According to DFT-r2SCAN, rhombohedral Ba3Ga(BO3)3 [R-3] has a bulk elastic modulus of 96 GPa.
According to r2SCAN+rVV10, rhombohedral Na3Au3As2 [R-3m] has a bulk elastic modulus of 41 GPa.
According to r2SCAN+rVV10, LaCd3As3 [Ama2] has a bulk elastic modulus of 56 GPa.
According to DFT-r2SCAN, orthorhombic Ho3AlC3 [Pnma] has a bulk elastic modulus of 123 GPa.
According to DFT-r2SCAN, orthorhombic CaRuO4 [Pbcn] has a bulk elastic modulus of 86 GPa.
According to r2SCAN+rVV10, antifluorite sodium sulphide has a bulk elastic modulus of 32 GPa. In experiments on it, the bulk modulus is 49.4 GPa (antifluorite, isothermal, literature value used as model input).
According to DFT-r2SCAN, TaGaAl2 [I4/mmm] has a bulk elastic modulus of 145 GPa.
According to DFT-r2SCAN, trigonal Mg2Au3Ga [P-3m1] has a bulk elastic modulus of 97 GPa.
According to r2SCAN+U, Na4ZnO3 [Cc] (no spin) has a bulk elastic modulus of 52 GPa.
According to DFT-r2SCAN, cubic Mg4Rh7As6 [Im-3m] has a bulk elastic modulus of 149 GPa.
At the DFT-r2SCAN level, CaPdSn [Pnma] shows a bulk elastic modulus of 73 GPa.
At the r2SCAN+rVV10 level, tetragonal In2SnSe [I-42d] shows a bulk elastic modulus of 43 GPa.